At the HSE06 level, interstitial titanium in diamond cubic silicon (Fd-3m) (in the lowest-energy configuration along its migration path) (remark: the same calculation in r2SCAN missed its lab check) shows a relaxation volume ΔV_rel of the 0 charge state of 5.6 Å^3.
According to HSE06, interstitial hydrogen complexed with a carbon atom occupying a silicon lattice site in β-silicon nitride (P63/m) (M_tot = 1 μ_B at q = -2, M_tot = 0 μ_B at q = -3, metastable state at q = -3) (remark: it has rearranged away from the named sites; one charge is never the lowest (negative U)) has a generalised configuration coordinate offset ΔQ between the -2 and -3 charge states of 2.19 amu^½ Å and a largest atomic displacement between the -2 and -3 charge states of 0.32 Å.
According to ωB97M-V/SMD//B3LYP-D4, the second transition state in the aqueous oxidation of the Si-Si bond of Si(GeH3)(SiH3)(OH)-SiH3 (a cluster model of SiGe) by peracetic acid (3 further explicit waters, etchant at 1 mol/L, multistep oxidation; at this point: H transfer) has a Wiberg bond index of the Si–Si bond to the leaving group of 0.92, an IAO-derived charge of the silicon center of 0.67 e and a net atomic charge of the leaving Si from IAO population analysis of 0.35 e.
According to HSE06 (relaxed in HSE06), F on O's site in amorphous Ga-Zn oxide (Ga:Zn = 2:1) (at an O site originally bonded to Ga at 1.85 Å, Ga at 1.90 Å, Ga at 1.90 Å, Fermi level at the conduction band minimum, against ½F2 and ½O2) (remark: a learned potential made the glass; not checked against measurements; one site in one model) has a formation energy in charge state +1 of 0.19 eV and a formation energy in charge state -1 of 0.30 eV.
At the r²SCAN-D4/SMD//B3LYP-D4 level, the aqueous oxidation of the Si-Si bond of Si(SiH3)2(OH)-SiH3 (a cluster model of silicon) by peracetic acid with HF (stepwise oxidation by 1 molar preassociated etchant with 3 added explicit waters) (remark: this method missed its lab check; the change with temperature is unreliable) shows a decadic logarithm of the Eyring–Polanyi rate per bond in s⁻¹ at 80 °C with the pre-formed etchant complex at 1 mol dm⁻³ of -0.1.
At the r²SCAN+rVV10 level, CH3I adsorbed on the hydroxylated α-Al2O3 (0001) surface (15.3 bridging OH nm⁻²) (0.73 intact molecules per nm²) shows a net Bader charge of the adsorbate of 0.00 e and a vacuum-level change caused by the adsorbate of -0.22 eV.
According to harmonic transition-state theory on RPBE//rev-vdW-DF2, dissociation of adsorbed cyclo[CH2CH2CH2CH2CH2CH2CHCH] into cyclo[CH2CH2CH2CHCH2CH2CHCH]* and H* on Al/Ir-terminated IrAl(110) has a log₁₀ of the forward rate constant kf (s⁻¹) at 200 °C of -4.2, a log₁₀ of the forward rate constant kf (s⁻¹) at 300 °C of -1.3, a log₁₀ of the forward rate constant kf (s⁻¹) at 400 °C of 0.8, a log10 kb (s⁻¹ per site, unit coverages) at 300 °C of 5.7 and a log10 of the reaction probability per gas-surface collision at 300 °C of -16.7.
According to LAK on r²SCAN geometries, a Ga atom (bonded to 4 O; 3.09 Å from the defect) at interstitial H (charge -1; as a hydroxyl; nearest metals Ga at 2.3 Å, Zn at 2.4 Å, In at 2.6 Å, Zn at 2.9 Å and In at 3.0 Å) in InGaZnO4 (amorphous, low density, 4.75 g/cm³) (remark: such values missed their lab check; a learned potential made the glass; metals trap two of the electrons, and in HSE06 such forms are almost never as stable as charge +1; the sign means little, as η is near 1) has a NQCC C_Q for Ga-71 of 14.0 MHz.
According to harmonic transition-state theory on RPBE//rev-vdW-DF2, the reaction cyclo[C(CH(CH3)2)CHCC(CH3)(O)CHCH]* → cyclo[C(CH(CH2)(CH3))CHCC(CH3)(O)CHCH]* + H* on Ru(10-15) has a log₁₀ of the forward rate constant kf (s⁻¹) at 200 °C of 9.5, a log₁₀ of the forward rate constant kf (s⁻¹) at 300 °C of 10.1, a log₁₀ of the forward rate constant kf (s⁻¹) at 400 °C of 10.5 and a log10 kb (s⁻¹ per site, unit coverages) at 300 °C of 6.3.
According to rev-vdW-DF2, W((CH3)3CN)2(N(CH3)2)2 adsorbed on W(110) (remark: this method missed its lab check) has an E_ads (negative if bound) of -4.58 eV and a formation energy ΔEf with respect to solid tungsten and gaseous CH4, NH3 and H2 of 5.52 eV.
According to LAK ΔSCF on r²SCAN geometries, amorphous In-Zn oxide (In:Zn = 1:3) (defect-free, quenched sample 4) (remark: such values missed their lab check; a learned potential made the glass) has a change in mean BE(O 1s) − mean BE(In 3d) vs. crystalline In2O3 of 0.01 eV and a change in mean BE(O 1s) − mean BE(Zn 2p) vs. crystalline ZnO of -0.53 eV.
At the r2SCAN level, an O atom (neighbours Zn at 1.89 Å (which has 3 O), Zn at 2.05 Å (5 O), Zn at 2.06 Å (4 O), Zn at 2.15 Å (4 O); 2.86 Å from the defect) at an O vacancy (charge 0; the missing O was bonded to 4 Zn; nearest metals Zn at 1.7 Å, Zn at 1.8 Å, Zn at 2.0 Å, Zn at 2.1 Å and Zn at 2.8 Å) in non-crystalline In–Ga–Zn oxide with [In]:[Ga]:[Zn] = 1:1:4 (remark: such values missed their lab check; a learned potential made the glass) shows a ¹⁷O NMR quadrupolar coupling parameter C_Q of -3.24 MHz and an EFG asymmetry parameter η of 0.84.
According to TASK, W_Ga-H complex near the a-SiO2/a-InGaZnO4 interface (6.1 Å from interface 1 on the amorphous InGaZnO4 side) (remark: one site in one model; the glass itself may hold the carrier; the passivant doesn't stay bonded at the defect; includes a wider rearrangement of the stack; an unsure charge correction; the same calculation in HSE06 missed its lab check) has a (+4/+3) charge transition level above the a-InGaZnO4 VBM of 1.86 eV and a (+3/+2) charge transition level above the a-InGaZnO4 VBM of 1.87 eV.
At the PBE0-D3(BJ)//ωB97X-D3(BJ) level, gas-phase NH2⁺ formation via e⁻ + Ru(NH2)3 → Ru(NH2)2 + NH2⁺ + 2e⁻ (remark: not checked against measurements; a ground state's spin is unsure) shows a 0 K thermochemical threshold energy of 14.38 eV.
According to ωB97X-D3(BJ), gaseous Mo(NtBu)2F2⁻ (doublet, anion of: bis(tert-butylimido)difluoromolybdenum) has a net atomic charge of molybdenum in the Hirshfeld scheme of 0.66 e, a Hirshfeld charge on each tert-butylimido ligand of -0.43 e, a Hirshfeld net atomic charge on each fluorine of -0.39 e, a net Hirshfeld spin population at the Mo site of 0.86, a Hirshfeld spin population on each tert-butylimido ligand of 0.00 and an unpaired spin population on each fluorine from Hirshfeld analysis of 0.06.
At the RPBE + transition-state theory with a kT/h prefactor level, a dangling bond on a Ga atom back-bonded to two As and one O, near the interface between Al2O3 and In0.5Ga0.5As(001) terminated by cations (0.5 Å into the In0.5Ga0.5As from interface 1, the upper cation-terminated (001) face of In0.5Ga0.5As against Al2O3, total charge 0, reaction: Ga-H → bare Ga + H in a nearby bond) (remark: one path at one site in one model; the bonds that change differ from those named; not checked against measurements) shows a log10 of the ZPE-corrected forward rate constant in s⁻¹ at 125 °C of -5.7 and a log10 of the ZPE-corrected forward rate constant in s⁻¹ at 400 °C of 2.1.
According to PBEsol, the Al vacancy on Al-terminated D513 Ni2Al3(0001) (ideal cut, lowest-energy termination) (remark: not checked against measurements; this ideal face wouldn't be stable in equilibrium) has an effective formation energy, measured from the perfectly stoichiometric bulk crystal at 300 °C of 1.61 eV.
At the r²SCAN-D4//ωB97X-D3(BJ) level, the gas-phase dissociative ionization e⁻ + CF3OCH3 → CF3O⁺ (much stretched) + CH3 + 2 e⁻ (parent molecule: methyl trifluoromethyl ether) (remark: DFT may falsely share the charge between the ion's pieces) shows a 0 K thermochemical threshold energy of 16.49 eV.
According to PBEsol ΔSCF on r²SCAN+rVV10 geometries, a C atom (bonded to 3 H and Ga; one of 3 alike) of intact adsorbed GaMe3 on clean MgO(100) slab (0.71 nm⁻² coverage) (remark: not checked against measurements) has an EB(C 1s) − EB(C 1s, C bonded to 3 H and Ga in gas-phase GaMe3) of -1.52 eV.
According to transition-state theory on HSE06-D3(BJ)//r²SCAN+rVV10, the reaction O-H* + Hf(NMe2)4 → O-Hf(NMe2)3* + HNMe2 (Hf(NMe2)4 = tetrakis(dimethylamido)hafnium) at a full inhibitor layer of methoxytrimethylsilane (bound by SiMe3(OMe) + H* → SiC3H9* + CH4O; 2.5 per nm²) on amorphous HfO2 surface with an OH density of 6.7 nm⁻² (A = 1.19 nm², P = 10 Pa) (remark: not checked against measurements; a surface atom is drawn up, over an unknown barrier; one patch of a glass that a learned potential made; the top may be a constrained point on the way into the layer; with estimated vibrations) has a log10 of the net rate per site in s⁻¹ at 150 °C, for this reaction in the absence of competing ones of -13.7, a log10 of the net rate per site in s⁻¹ at 250 °C, for this reaction in the absence of competing ones of -12.1 and a log10 of the net rate per site in s⁻¹ at 350 °C, for this reaction in the absence of competing ones of -11.0.
At the PBEsol level, hcp magnesium (P63/mmc) (remark: not checked against measurements) shows a squared Drude plasma frequency (ħω_p)² along a of 57.2 eV² and a square of the intraband plasma energy along the c axis of 66.4 eV².
According to HSE06 + Boltzmann transport with a constant relaxation time, B2 RuGa (Pm-3m) (r2SCAN structure) (remark: the same calculation in r2SCAN missed its lab check on Hall coefficients for a constant mean free path) has an ordinary Hall effect (OHE) coefficient at 295 K (weak field, negative for electrons) of 1.45 ×10⁻¹⁰ m³/C.
According to scalar-relativistic r²SCAN, an isolated pair of neutral K and Ba atoms (lowest electronic state found) has an E(HOMO) at a distance of 0.25 Å of -5.16 eV, an E(HOMO) at a distance of 0.3 Å of -4.83 eV, an E(HOMO) at a distance of 0.35 Å of -4.01 eV, an E(HOMO) at a distance of 0.4 Å of -3.98 eV, an E(HOMO) at a distance of 0.45 Å of -3.85 eV and an E(HOMO) at a distance of 0.5 Å of -3.36 eV.
At the HSE06 level, a cobalt atom occupying a gallium lattice site in CuAu-I ordered InGaAs2 (chemically ordered alloy, most stable configuration at every charge state) (remark: not checked against measurements) shows a lowest principal elastic dipole moment at charge -1 and EF = Ev (positive sign: defect expands the lattice) of -1.6 eV, a middle eigenvalue of the elastic dipole tensor, charge state -1, EF at the valence band maximum (positive for lattice expansion) of -1.6 eV and a largest elastic dipole eigenvalue at charge -1, Fermi energy at the valence-band maximum (positive if the lattice expands) of 0.2 eV.